At the HSE06 hybrid DFT level, Se4 Sn3 (C2/m) shows a theoretical band gap with spin-orbit coupling of 0.00 eV.